{"compound": "Zr3B4", "space_group": "Immm", "system": "neutral H interstitial, 35-atom cell", "method": "r2SCAN+rVV10", "DOS near E_F (about ±0.4 eV) [states/eV per atom]": 0.359}